V_O defect in amorphous InGaZnO$_{4}$ with a low density of 5.24 g/cm³, realization no. 7 of the 168-atom cell
functional: HISS + transition-state theory with r²SCAN prefactors
remark: a learned potential made the glass; not checked against measurements; corrected for the glass's own relaxation; a lower path may be missing
log10 of the defect diffusivity in cm²/s, charge +2, 100 °C: -21.3
log10 of the defect diffusivity in cm²/s, charge +2, 200 °C: -17.0
log10 of the defect diffusivity in cm²/s, charge +2, 300 °C: -14.2
log10 of the defect diffusivity in cm²/s, charge +2, 400 °C: -12.2

4H-SiC(0001), with one OH on each top Si atom, reaction O-H* + SiMe3(NMe2) → O-SiMe3* + HNMe2 (first ligand exchange), 0.98 nm² cell
functional: RPBE//r²SCAN+rVV10
remark: r2SCAN+rVV10 missed its lab check on barriers; on the hexagonally stacked one of this polytype's two terraces
activation barrier from the adsorbed state: 2.45 eV
saddle-point energy relative to the separated reactants: 2.86 eV
reverse barrier height with respect to the products in their adsorbed state: 2.35 eV
effective energy barrier including the desorption step (largest climb from any state to any later state): 2.86 eV

a-SiO$_{2}$ slab with 4.1 surface OH per nm², reaction O-H* + RuO4 → O-RuO3(OH)* at a full inhibitor layer of pivalic acid (bound by tBuCOOH + OH* → C5H9O2* + H2O; 2.8 per nm²), less one molecule per cell,, A = 1.45 nm² per cell
functional: r²SCAN+rVV10
remark: not checked against measurements; one patch of a glass that a learned potential made; the slab has a lower form
E$_{TS}$ − E(separated reactants): 0.77 eV
E$_{a}$ from the adsorbed state: 1.34 eV
ΔE$_{TS}$, inhibited minus uninhibited surface, each at its best site: 0.14 eV
E(adsorbed products) − E(separated reactants): 0.53 eV

adsorbed Ti(C$_{6}$H$_{6}$) on the Si-terminated (111) surface of C54-phase TiSi$_{2}$ at a preadsorbed Si coverage of 17.6 atoms nm⁻², in-plane cell area 1.82 nm²
functional: rev-vdW-DF2
remark: this method missed its lab check on clean surfaces; the surface itself rearranges; the layer rearranges into a lower form than its reference; an adsorbed state may be short-lived; the layer is metastable
energy of formation from Ti(s), CH$_{4}$(g) and H$_{2}$(g): 4.27 eV

aluminum and fluorine co-doped monoclinic Hf$_{0.5}$Zr$_{0.5}$O$_{2}$ (P21/c) with cation-site and anion-site dopant fractions of 12.5% and 6.25% respectively, fully relaxed Hf$_{14}$Zr$_{14}$Al$_{4}$O$_{60}$F$_{4}$ supercell, one special quasi-random structure
functional: r²SCAN+rVV10
remark: not checked against measurements
direction-averaged optical permittivity: 4.43

amorphous Ga2O3, Ga atom (neighbours O at 1.88, 1.90, 1.95 and 2.08 Å; H at 1.59 Å; nearest metal Ga at 2.94 Å; 1.59 Å from the defect) at an O vacancy holding one H (charge 0; as H on metal; the missing O was bonded to 3 Ga; nearest metals Ga at 1.7 Å, Ga at 1.9 Å, Ga at 2.1 Å, Ga at 2.8 Å and Ga at 3.1 Å)
functional: HSE06 on r²SCAN geometries
remark: a learned potential made the glass; this form is never the stable one in HSE06
s-projected atomic spin population (PAW sphere): 0.008 electrons
p contribution to the atom's net spin in its projector augmented-wave (PAW) sphere: 0.008 electrons
on-site d spin population (PAW sphere): 0.002 electrons

reaction 9 Cu(P(CH3)3)Cp(g) + 13 Al(CH3)3(g) → Cu9Al4(s) + 9 AlCp(g) + 9 P(CH3)3(g) + 39 CH3(g)
functional: ωB97M-V with measured sublimation enthalpies and rev-vdW-DF2's formation energy of the solid
remark: this method missed its lab check
Δ$_{r}$H(298 K): 69.10 eV

Si(100)-(2×1), with one H on each dimer atom, reaction SiHCl3 → SiHCl2* + Cl* (opening one of the surface's Si-Si bonds), 1.18 nm² cell
functional: ωB97M-V//r²SCAN+rVV10
remark: r2SCAN+rVV10 missed its lab check on barriers; a lower path may exist
E$_{a}$ from the adsorbed state: 2.56 eV
E$_{TS}$ − E(separated reactants): 2.17 eV

aqueous complex formation ([Pt(H$_{2}$O)$_{4}$]^2+ + C$_{5}$H$_{7}$O$_{2}$^- = [Pt(C$_{5}$H$_{7}$O$_{2}$)(H$_{2}$O)$_{2}$]^+ + 2 H$_{2}$O), ligand, in any protonation state: acetylacetonate
functional: DLPNO-CCSD(T)/CBS//B3LYP-D4 plus ωB97M-V/SMD solvation with no outer waters
remark: the same calculation in ωB97M-V/SMD missed its lab check; the method's mean absolute error on like measurements is 9.5 log units
decadic logarithm of the complexation constant at 25 °C: 30.1

gas-phase ion-pair formation e⁻ + InMe(OH2) → In(OH2)⁺ + CH3⁻ + e⁻
functional: PBE0-D3(BJ)//ωB97X-D3(BJ)
remark: not checked against measurements
0 K thermochemical threshold energy: 7.38 eV

amorphous In-Ga-Zn oxide (In:Ga:Zn = 3:1:2), O atom (bonded to 2 In, 1 Ga and 1 Zn; 2.71 Å from the defect) at an O vacancy (charge +2; the missing O was bonded to 2 In and 1 Ga; nearest metals In at 2.2 Å, In at 2.5 Å, Ga at 3.0 Å, Ga at 3.1 Å and In at 3.3 Å)
functional: DFT (r2SCAN)
remark: not checked against measurements; a learned potential made the glass; includes a lasting rearrangement of the glass; without the cell's charged background, about 0.2 eV higher per unit of positive charge; with the core hole its sign may differ
initial-state O 1s core-level shift (CLS) from the mean O binding energy in the defect-free film: 0.44 eV
O 1s binding energy shift in the initial-state approximation, relative to the same atom without the defect: 0.48 eV

AlH(CH$_{3}$)F* → AlHF* + CH$_{3}$* on Al/Ir-terminated IrAl(110)
functional: harmonic transition-state theory on RPBE//rev-vdW-DF2
common logarithm of the reaction probability per molecule striking the surface from the gas at 300 °C: 0.0